Within r²SCAN, Ar hopping between interstitial positions in ruthenium monosilicide (space group Pm3̄m) (in its equilibrium configuration Ar kicks out a host Si and occupies its site, at the rate-limiting transition state for 3D diffusion, Ar coordinated by 2 Si and 4 Ru, host Si displaced off-lattice) is found to have a QTAIM atomic charge q(Ar) of -0.38 e and a QTAIM atomic basin volume of Ar of 12.6 Å3. An Ar interstitial (Arᵢ) in tungsten monocarbide (space group P6̄m2) (energetically most favorable site, Ar dislodges C and takes its place, 6 W and 9 C around Ar, host C moved off regular sites) was studied in r²SCAN, where its QTAIM atomic charge q(Ar) equals -0.41 e and its QTAIM atomic basin volume of Ar equals 11.8 Å3.